We ran LAK on r2SCAN geometries on a Ga atom (bonded to 4 O at 1.82 to 2.05 Å) in amorphous InGaZnO4 (defect-free, quenched sample 2) (remark: such values missed their lab check; a learned potential made the glass) and found that its quadrupole interaction constant C_Q of the ⁷¹Ga nucleus is 28.7 MHz.